At the rev-vdW-DF2//r²SCAN+rVV10 level, the reaction C2H5S* + H2 → EtSH + H* at a full inhibitor layer of ethanethiol (bound by EtSH → C2H5S* + ½ H2; 5.0 per nm²) on bare TiN(100) (1.78 nm² cell) (remark: r2SCAN+rVV10 missed its lab check on layers' densities and losses) shows a ΔE_r for non-interacting reactants going to non-interacting products of 1.61 eV.
According to optB88-vdW//r²SCAN+rVV10, the reaction MoF6 → MoF5* + F* on clean Ru(10-10) surface (surface cell area 0.92 nm²) (remark: not checked against measurements; its electronic state is in doubt; r2SCAN+rVV10's magnetism here may be an artefact) has a reaction energy to the adsorbed products relative to the separated reactants (annealed surface) of -3.30 eV.
At the ωB97M-V//r²SCAN+rVV10 level, the reaction [C4H9S]* + ZnEt2 → Et* + [C4H9S]ZnEt (ZnEt2 = diethylzinc) at a full inhibitor layer of butanethiol (bound by BuSH + OH* → C4H9S* + H2O; 3.3 per nm²) on OH-terminated amorphous HfO2 (6.7 OH nm⁻²) (surface cell area 1.19 nm²) (remark: not checked against measurements; one patch of a glass that a learned potential made) shows a ΔE_r for non-interacting reactants going to non-interacting products of 0.84 eV.
At the HSE06-D3(BJ)//r²SCAN+rVV10 level, the reaction C-H* + RuO4 → C-(RuO4·H)* on α-cristobalite SiO2(101) with 4.9 OCH3 per nm² (1.63 nm² cell) (remark: not checked against measurements) shows a reaction energy to the adsorbed products relative to the separated reactants (annealed surface) of -2.45 eV.
At the r²SCAN+rVV10 level, the reaction MoO2Br* + H2 → MoHO2* + HBr on AlN(0001) with θ(NH2) = 0.75 and θ(NH3) = 0.25 on top-layer Al, holding the chemisorbed fragment from N-H* + MoO2Br2 → N-MoO2Br* + HBr (surface cell area 1.00 nm²) (remark: not checked against measurements; the polar slab has an unscreened field; the precursor's own reaction is doubtful) shows a ΔE_r for non-interacting reactants going to non-interacting products of 1.53 eV.
According to optB88-vdW//r²SCAN+rVV10, the reaction MoO2Cl2 → MoOCl2* + O* at a full inhibitor layer of aniline (bound by aniline → C6H6N* + ½ H2; 3.9 per nm²) on (2×1)-O/Mo(110) with 1/2 ML of O at 3-fold sites (surface cell area 1.82 nm²) (remark: not checked against measurements) has a ΔE, separated reactants → adsorbed products of -0.10 eV.
At the r²SCAN+rVV10 level, the reaction Hf(NO3)4 → HfN4O12* (with its ring open) at a full inhibitor layer of butanethiol (bound by BuSH → C4H9S* + ½ H2; 6.1 per nm²) on clean W(110) surface (surface cell area 1.48 nm²) (remark: not checked against measurements; other bonds change too; the inhibitors move aside, over an unknown barrier) shows a ΔE, separated reactants → adsorbed products of -6.29 eV.
According to r²SCAN+rVV10, the reaction Ru(cymene)(chd) → C16H21Ru* + H* (by C-H scission; Ru(cymene)(chd) = (1,3-cyclohexadiene)(p-cymene)ruthenium) on clean Pt(111) surface (surface cell area 1.07 nm²) (remark: not checked against measurements; its electronic state is in doubt) has a ΔE, separated reactants → adsorbed products of -2.98 eV.